First-principles data

Formula; Space group; Case; Theory; Result
GaScYN3; Imm2, orthorhombic; -; PET-OMAD-S+D3(BJ) (machine-learned potential); heat of formation -1.40 eV per atom
C5H7N3O3; P21/c; at 6 GPa; r2SCAN+D3(BJ); lowest ω_opt(Γ) (< 0 if imaginary) 50.05 1/cm
CeSF (cerium fluorosulfide); P4/nmm, tetragonal; +1.5% equibiaxial strain in (001); r2SCAN meta-GGA; net spin moment 0.33 Bohr magnetons per atom
Cr2V5Ti; I4/mmm, tetragonal; -; HSE06 hybrid DFT; computed band gap 0.00 eV